Calculated properties

Calculations on MoCl5 adsorbed on a full inhibitor layer of butylphosphonic acid (bound by BuPO3H2 + OH* → PC4H10O3* + H2O; 3.4 per nm²), less one molecule per cell, on amorphous MoO3 with 4.1 OH per nm² (a model of molybdenum's native oxide) (1.46 nm² cell) with transition-state theory on r2SCAN+rVV10 (remark: not checked against measurements; one patch of a glass that a learned potential made; the reference layer relaxed to a lower form; with estimated vibrations) yield an Arrhenius desorption activation energy of the intact molecule at 400 °C of 0.91 eV, a log10 A (s⁻¹), molecular desorption, 400 °C of 17.4, a log10[k_des,mol (s⁻¹)] at 250 °C of 8.5, a log10[k_des,mol (s⁻¹)] at 400 °C of 10.5 and a log10[k_des,mol (s⁻¹)] at 550 °C of 11.8.
Calculations on MoCl5 adsorbed on a full inhibitor layer of butanethiol (bound by BuSH → C4H9S* + ½ H2; 5.3 per nm²) on W(110)-(2×1)-O (0.5 ML, threefold hollow sites) (1.70 nm² cell, gas at 10 Pa) with transition-state theory on rev-vdW-DF2//r2SCAN+rVV10 (remark: not checked against measurements; each molecule is taken to wait as the bound ion; the adsorbed precursor is ionized, so this holds only at about one per cell; with estimated vibrations) yield a log10(equilibrium coverage) of the molecularly adsorbed species at 400 °C, as a fraction of sites and with reactions neglected of -5.3.
Calculations on the reaction HfCl4 → HfCl3* + Cl* at a full inhibitor layer of acetone (bound by acetone → C3H5O* + ½ H2; 4.4 per nm²) on clean Ru(0001) surface (1.57 nm² cell) with optB88-vdW//r2SCAN+rVV10 (remark: not checked against measurements; the inhibitors move aside, over an unknown barrier) yield a ΔEr for forming the adsorbed products from the non-interacting reactants of -1.25 eV.
Calculations on the reaction MoO2Br2 → MoO2Br* + Br* at a full inhibitor layer of acetylacetone (enol) (bound by Hacac → C5H7O2* + ½ H2; 3.4 per nm²), less one molecule per cell, on clean TiN (100) facet (1.78 nm² cell, gas at 10 Pa) with transition-state theory on optB88-vdW//r2SCAN+rVV10 (remark: not checked against measurements; from a constrained structure, not a true saddle; the adsorbed precursor is ionized, so this holds only at about one per cell; the top may be a constrained point on the way into the layer; with estimated vibrations) yield a log₁₀ of the net reaction rate per surface site (s⁻¹) at 550 °C, side reactions ignored of 3.2.
Calculations on the reaction O-[C6H12BO2]* + MoO2Cl2 → O-MoO2Cl* + [C6H12BO2]Cl at a full inhibitor layer of pinacolborane (bound by HBpin + H* → BC6H12O2* + H2; 2.7 per nm²) on amorphous Al2O3 with 7.2 OH per nm² (1.11 nm² cell) with rev-vdW-DF2//r2SCAN+rVV10 (remark: not checked against measurements; an unconfirmed saddle; one patch of a glass that a learned potential made; the slab has a lower form) yield a transition-state level, with the zero of energy at the separated reactants of 0.43 eV and an activation energy Ea referenced to the adsorbed state of 0.93 eV.
Calculations on the reaction O-[C3H9Si]* + ZnEt2 → O-ZnEt* + [C3H9Si]Et (ZnEt2 = diethylzinc) at a full inhibitor layer of (dimethylamino)trimethylsilane (bound by SiMe3(NMe2) + H* → SiC3H9* + C2H7N; 2.5 per nm²) on a-HfO2 (6.7 OH/nm²) (1.19 nm² cell, gas at 10 Pa) with transition-state theory on ωB97M-V//r2SCAN+rVV10 (remark: not checked against measurements; one patch of a glass that a learned potential made; with estimated vibrations) yield a log10 k_fwd (k_fwd in s⁻¹, adsorbed reactant) at 250 °C of -9.1.
With transition-state theory on optB88-vdW//r2SCAN+rVV10, we obtain for the reaction MoCl5 → MoCl4* + Cl* at a full inhibitor layer of pyridine (bound by pyridine → C5H4N* + ½ H2; 4.2 per nm²) on bare Pt(111) (1.67 nm² cell, gas at 10 Pa) (remark: not checked against measurements; each molecule is taken to wait as the bound ion; the adsorbed precursor is ionized, so this holds only at about one per cell; with estimated vibrations) a kB T² d ln k/dT for the reaction from the adsorbed state at 400 °C of 1.24 eV, a log10 k_fwd (k_fwd in s⁻¹, adsorbed reactant) at 400 °C of 2.6 and a log10 of the forward rate per site in s⁻¹ at 400 °C, ignoring the reverse reaction of 2.6.
Calculations on H2O adsorbed on a full inhibitor layer of butylphosphonic acid (bound by BuPO3H2 → PC4H10O3* + H*; 3.8 per nm²) on bare C54-TiSi2(001) (1.57 nm² cell) with optB88-vdW//r2SCAN+rVV10 (remark: r2SCAN+rVV10 missed its lab check on layers' densities and losses; includes a rearrangement of the surface; the slab has a lower form) yield an E_ads of the molecule (negative = bound) of -0.77 eV.
Calculations on the reaction MoO2Cl2 → MoO2Cl* + Cl* on hydroxylated hexagonal La2O3(0001), with 10.0 OH per nm² (1.20 nm² cell) with HSE06-D3(BJ)//r2SCAN+rVV10 (remark: not checked against measurements; other bonds change too; the product is barely a minimum; the slab has a lower form; the surface has many forms, and lower ones may exist) yield a ΔEr for forming the adsorbed products from the non-interacting reactants of -3.28 eV.
With optB88-vdW//r2SCAN+rVV10, we obtain for the reaction MoO2Cl2 → MoO2Cl* + Cl* at a full inhibitor layer of CF3C2H4SH (bound by CF3C2H4SH → C3H4SF3* + ½ H2; 5.9 per nm²), less one molecule per cell, on clean Mo(110) surface (1.54 nm² cell) (remark: not checked against measurements; the reference layer relaxed to a lower form; the top may be a constrained point on the way into the layer; the top of the way in, as none of the reaction's own was located) a transition-state level, with the zero of energy at the separated reactants of 0.10 eV.
With transition-state theory on optB88-vdW//r2SCAN+rVV10, we obtain for the reaction O-H* + HfCl4 → O-HfCl3* + HCl at a full inhibitor layer of (dimethylamino)dimethyl(3,3,3-trifluoropropyl)silane (bound by SiMe2(C2H4CF3)(NMe2) + H* → SiC5H10F3* + C2H7N; 2.1 per nm²), less one molecule per cell, on a-SiO2 (4.1 OH/nm²) (1.45 nm² cell, gas at 10 Pa) (remark: not checked against measurements; one patch of a glass that a learned potential made; the slab has a lower form; with estimated vibrations) a kB T² d ln k/dT for the reaction from the adsorbed state at 250 °C of 0.55 eV, a log10 k_fwd (k_fwd in s⁻¹, adsorbed reactant) at 250 °C of 7.9, a log10 of the backward rate constant (s⁻¹) at 250 °C of 9.6, an activation energy from the local Arrhenius slope for gaseous product desorption at 250 °C of 0.37 eV, a base-10 logarithm of the product desorption rate constant in s⁻¹ at 250 °C of 12.1 and a log10 of the reaction probability per impingement at T = 250 °C of -0.4.
With transition-state theory on r2SCAN+rVV10, we obtain for HfCl4 adsorbed on a full inhibitor layer of aniline (bound by aniline → C6H6N* + ½ H2; 3.4 per nm²) on bare WC(0001), ending in W (0.88 nm² cell) (remark: not checked against measurements; the layer has a lower form; with estimated vibrations) an Arrhenius desorption activation energy of the intact molecule at 250 °C of 0.85 eV, a log10 A (s⁻¹), molecular desorption, 250 °C of 17.5, a log10[k_des,mol (s⁻¹)] at 150 °C of 7.4, a log10[k_des,mol (s⁻¹)] at 250 °C of 9.4 and a log10[k_des,mol (s⁻¹)] at 350 °C of 10.7.
Calculations on the reaction [C6H6N]* + Ir(MeCp)(chd) → MeCp* + [C6H6N]Ir(chd) (Ir(MeCp)(chd) = (1,3-cyclohexadiene)(methylcyclopentadienyl)iridium) at a full inhibitor layer of aniline (bound by aniline → C6H6N* + ½ H2; 5.4 per nm²), less one molecule per cell, on clean Cu(111) surface (1.48 nm² cell) with rev-vdW-DF2//r2SCAN+rVV10 (remark: not checked against measurements) yield a ΔEr for forming the adsorbed products from the non-interacting reactants of 1.13 eV and an E(separated products) − E(separated reactants) of 2.31 eV.
With r2SCAN+rVV10, we obtain for tetrakis(dimethylamido)hafnium adsorbed on OH/H2O-terminated GaN(0001), with OH on 3/4 and H2O on 1/4 of the topmost Ga atoms (1.05 nm² cell) (remark: a lower, reacted state exists; the polar slab has an unscreened field; the slab has a lower form) a dipole moment change per cell upon adsorption (positive end outward = positive) of 0.05 e Å, a shift in the adsorption energy due to zero-point vibrations of 0.10 eV and an entropy change upon adsorption within the harmonic approximation, T = 250 °C, p = 1 bar of -286 J/(mol K).
Calculations on the reaction Ru(C5H5)* + H2 → RuH(C5H5)* + H* (with that H on an atom that held the fragment) on amorphous WO3 with 4.1 OH per nm² (a model of tungsten's native oxide), carrying the product of O-H* + RuCp2 → O-Ru(C5H5)* + CpH (1.46 nm² cell, gas at 10 Pa) with transition-state theory on r2SCAN+rVV10 (remark: not checked against measurements; one patch of a glass that a learned potential made; the path was followed in a higher electronic state; the precursor's own reaction is doubtful) yield a lg(A/s⁻¹) for the forward reaction of the adsorbed reactant, T = 250 °C of 9.8 and a log10 k_fwd (k_fwd in s⁻¹, adsorbed reactant) at 250 °C of -0.9.
Calculations on the reaction O-H* + MoOCl4 → O-MoOCl3* + HCl on a-InGaZnO4 (6.9 OH/nm²) (1.16 nm² cell) with r2SCAN+rVV10 (remark: this method missed its lab check on barriers; a higher saddle may lie on the way; an unconfirmed saddle; one patch of a glass that a learned potential made; the slab has a lower form) yield a transition-state level, with the zero of energy at the separated reactants of -0.88 eV.
With transition-state theory on optB88-vdW//r2SCAN+rVV10, we obtain for tricarbonyl(2,3-dimethylbutadiene)ruthenium adsorbed on Cl- and NH-capped β-Si3N4(0001) (6.0 and 6.0 sites/nm², respectively) (1.50 nm² cell, gas at 10 Pa) (remark: not checked against measurements) a log10(equilibrium coverage) of the molecularly adsorbed species at 250 °C, as a fraction of sites and with reactions neglected of -8.9.
With transition-state theory on r2SCAN+rVV10, we obtain for the reaction O-[C3H9Si]* + HfCl4 → O-HfCl3* + [C3H9Si]Cl at a full inhibitor layer of (dimethylamino)trimethylsilane (bound by SiMe3(NMe2) + H* → SiC3H9* + C2H7N; 3.3 per nm²) on OH/H-terminated Si0.5Ge0.5(100) (Si-OH and Ge-H on every dimer, alternating from side to side along the row) (1.22 nm² cell, gas at 10 Pa) (remark: not checked against measurements; a higher saddle may lie on the way; one random arrangement of the alloy; with estimated vibrations) a log₁₀ of the net reaction rate per surface site (s⁻¹) at 150 °C, side reactions ignored of -28.0, a log₁₀ of the net reaction rate per surface site (s⁻¹) at 250 °C, side reactions ignored of -22.7 and a log₁₀ of the net reaction rate per surface site (s⁻¹) at 350 °C, side reactions ignored of -19.1.
With transition-state theory on rev-vdW-DF2//r2SCAN+rVV10, we obtain for the reaction Ru(tmm)(CO)3 → C7H5O3Ru* + H* (by C-H scission; Ru(tmm)(CO)3 = tricarbonyl(trimethylenemethane)ruthenium) on clean Rh(111) surface (0.99 nm² cell, gas at 10 Pa) (remark: this method missed its lab check on sticking probabilities; its electronic state is in doubt; other bonds change too; r2SCAN+rVV10's magnetism here may be an artefact) a log10 of the backward rate constant (s⁻¹) at 250 °C of 6.5 and a log10 of the reaction probability per impingement at T = 250 °C of 0.0.
With transition-state theory on rev-vdW-DF2//r2SCAN+rVV10, we obtain for the reaction Ru(EtCp)2 → Ru(EtCp)* + EtCp* (Ru(EtCp)2 = bis(ethylcyclopentadienyl)ruthenium) at a full inhibitor layer of (dimethylamino)trimethylsilane (bound by SiMe3(NMe2) + H* → SiC3H9* + C2H7N; 2.8 per nm²) on hydroxylated wurtzite ZnO(0001) (5.6 bridging OH/nm²) (1.44 nm² cell, gas at 10 Pa) (remark: not checked against measurements; from a constrained structure, not a true saddle; other bonds change too; the final products' energy is unknown; the polar slab has an unscreened field; with estimated vibrations) a log₁₀ of the net reaction rate per surface site (s⁻¹) at 150 °C, side reactions ignored of -66.8, a log₁₀ of the net reaction rate per surface site (s⁻¹) at 250 °C, side reactions ignored of -54.2 and a log₁₀ of the net reaction rate per surface site (s⁻¹) at 350 °C, side reactions ignored of -45.6.
Calculations on MoCl5 adsorbed on a full inhibitor layer of acetylacetone (enol) (bound by Hacac + OH* → C5H7O2* + H2O; 2.5 per nm²) on disordered RuO2/Ru(0001) with 3.8 OH nm⁻², a stand-in for ruthenium's native oxide (1.57 nm² cell) with r2SCAN+rVV10 (remark: one patch of a glass that a learned potential made) yield a minimum interatomic distance between Cl of the adsorbed molecule and H of the substrate surface of 2.01 Å, a minimum interatomic distance between Mo of the adsorbed molecule and O of the substrate surface of 1.77 Å, a vertical distance of the precursor's Mo above the undisturbed layer's highest heavy atom of -2.1 Å and a net Bader charge on the adsorbed molecule of -0.24 e.
With transition-state theory on ωB97M-V//r2SCAN+rVV10, we obtain for the reaction Mo(NtBu)2(NMe2)* + H2 → MoH(NtBu)(NHtBu)(NMe2)* on hydroxylated monoclinic ZrO2(-111), with 4.5 bridging OH per nm², carrying the product of O-H* + Mo(NtBu)2(NMe2)2 → O-Mo(NtBu)2(NMe2)* + HNMe2 (1.33 nm² cell, gas at 10 Pa) (remark: not checked against measurements; the product can fall back, so it assumes a further step that takes 1 s; with estimated vibrations) a log₁₀ of the net reaction rate per surface site (s⁻¹) at 150 °C, side reactions ignored of -19.5, a log₁₀ of the net reaction rate per surface site (s⁻¹) at 250 °C, side reactions ignored of -15.3, a log₁₀ of the net reaction rate per surface site (s⁻¹) at 350 °C, side reactions ignored of -13.4 and a log₁₀ of the net reaction rate per surface site (s⁻¹) at 450 °C, side reactions ignored of -13.1.
Calculations on the reaction HfCl4 → HfCl3* + Cl* on bare tetragonal W2N(001) in the β-Mo2N structure (1.46 nm² cell, gas at 10 Pa) with transition-state theory on rev-vdW-DF2//r2SCAN+rVV10 (remark: this method missed its lab check on sticking probabilities; its electronic state is in doubt; the slab has a lower form) yield a kB T² d ln k/dT for the reaction from the adsorbed state at 250 °C of 0.83 eV, a log10 k_fwd (k_fwd in s⁻¹, adsorbed reactant) at 250 °C of 5.2 and a log10 of the forward rate per site in s⁻¹ at 250 °C, ignoring the reverse reaction of 4.1.
With ωB97M-V//r2SCAN+rVV10, we obtain for the reaction Mo(MeCp)(CO)2(NO) → Mo(MeCp)(CO)(NO)* + CO (Mo(MeCp)(CO)2(NO) = dicarbonyl(methylcyclopentadienyl)(nitrosyl)molybdenum) on a-Ta2O5 (4.7 OH/nm²) (1.27 nm² cell) (remark: not checked against measurements; one patch of a glass that a learned potential made; other bonds change too; the slab has a lower form) a ΔEr for forming the adsorbed products from the non-interacting reactants of -0.69 eV, an E(separated products) − E(separated reactants) of -0.47 eV and an E_des of the gaseous product of 0.22 eV.
With transition-state theory on ωB97M-V//r2SCAN+rVV10, we obtain for the reaction Si-H* + SnCl4 → Si-SnCl3* + HCl on H-capped silicon (100)-(2×1) surface, one H on each atom of the dimers (1.18 nm² cell, gas at 10 Pa) (remark: r2SCAN+rVV10 missed its lab check on sticking probabilities; an approximate top, which may be no true saddle) a log₁₀ of the net reaction rate per surface site (s⁻¹) at 150 °C, side reactions ignored of -11.0, a log₁₀ of the net reaction rate per surface site (s⁻¹) at 250 °C, side reactions ignored of -8.8, a log₁₀ of the net reaction rate per surface site (s⁻¹) at 350 °C, side reactions ignored of -7.2 and a log₁₀ of the net reaction rate per surface site (s⁻¹) at 450 °C, side reactions ignored of -6.1.